[transition-state theory on optB88-vdW//r2SCAN+rVV10] amorphous HfO2 with 6.7 OH/nm², reaction O-H* + LaCp3 → O-La(C5H5)2* + CpH (LaCp3 = tris(cyclopentadienyl)lanthanum) at a full inhibitor layer of (dimethylamino)trimethylsilane (bound by SiMe3(NMe2) + H* → SiC3H9* + C2H7N; 2.5 per nm²), 1.19 nm² cell, gas at 10 Pa (remark: not checked against measurements; one patch of a glass that a learned potential made; with estimated vibrations): log10 of the net rate per site in s⁻¹ at 150 °C, ignoring competing reactions = -12.1, log10 of the net rate per site in s⁻¹ at 250 °C, ignoring competing reactions = -8.9, log10 of the net rate per site in s⁻¹ at 350 °C, ignoring competing reactions = -7.8
[transition-state theory on HSE06-D3(BJ)//r2SCAN+rVV10] amorphous SiO2 with 4.1 OH/nm², reaction O-[C3H9Si]* + Al(iBu)3 → O-Al(iBu)2* + [C3H9Si]iBu (Al(iBu)3 = triisobutylaluminium) at a full inhibitor layer of (dimethylamino)trimethylsilane (bound by SiMe3(NMe2) + H* → SiC3H9* + C2H7N; 2.8 per nm²), less one molecule per cell,, 1.45 nm² cell, gas at 10 Pa (remark: not checked against measurements; includes a rearrangement of the surface; one patch of a glass that a learned potential made; the slab has a lower form; with estimated vibrations): log10 of the net rate per site in s⁻¹ at 150 °C, ignoring competing reactions = -22.3, log10 of the net rate per site in s⁻¹ at 250 °C, ignoring competing reactions = -18.8, log10 of the net rate per site in s⁻¹ at 350 °C, ignoring competing reactions = -16.4
[transition-state theory on optB88-vdW//r2SCAN+rVV10] clean tungsten (110) surface, reaction Hf(NMe2)4 → Hf(NMe2)3* + NMe2* (Hf(NMe2)4 = tetrakis(dimethylamido)hafnium) at a full inhibitor layer of aniline (bound by aniline → C6H6N* + ½ H2; 2.7 per nm²), 1.48 nm² cell, gas at 10 Pa (remark: not checked against measurements; the inhibitors move aside, over an unknown barrier; the product can fall back, so it assumes a further step that takes 1 s; with estimated vibrations): log10 of the net rate per site in s⁻¹ at 150 °C, ignoring competing reactions = -16.8, log10 of the net rate per site in s⁻¹ at 250 °C, ignoring competing reactions = -15.8, log10 of the net rate per site in s⁻¹ at 350 °C, ignoring competing reactions = -16.3
[transition-state theory on rev-vdW-DF2//r2SCAN+rVV10] clean copper (111) surface, reaction HfCl4 → HfCl3* + Cl* at a full inhibitor layer of ethanol (bound by EtOH → C2H5O* + ½ H2; 4.7 per nm²), 1.48 nm² cell, gas at 10 Pa (remark: not checked against measurements; an inhibitor lifts off the surface, over an unknown barrier; from a constrained structure, not a true saddle; includes a rearrangement of the surface; the inhibitors move aside, over an unknown barrier; the top may be a constrained point on the way into the layer; with estimated vibrations): log10 of the net rate per site in s⁻¹ at 150 °C, ignoring competing reactions = -2.6, log10 of the net rate per site in s⁻¹ at 250 °C, ignoring competing reactions = -2.1, log10 of the net rate per site in s⁻¹ at 350 °C, ignoring competing reactions = -1.6
[transition-state theory on optB88-vdW//r2SCAN+rVV10] clean ruthenium (0001) surface, reaction Ru(EtCp)2 → C14H17Ru* + H* (by C-H scission; Ru(EtCp)2 = bis(ethylcyclopentadienyl)ruthenium) at a full inhibitor layer of 1-octanethiol (bound by OctSH → C8H17S* + ½ H2; 5.7 per nm²), less one molecule per cell,, 1.57 nm² cell, gas at 10 Pa (remark: not checked against measurements; an unconfirmed saddle; assumes that the H is carried off; the reference layer relaxed to a lower form; with estimated vibrations): log10 of the net rate per site in s⁻¹ at 150 °C, ignoring competing reactions = -12.1, log10 of the net rate per site in s⁻¹ at 250 °C, ignoring competing reactions = -10.1, log10 of the net rate per site in s⁻¹ at 350 °C, ignoring competing reactions = -8.7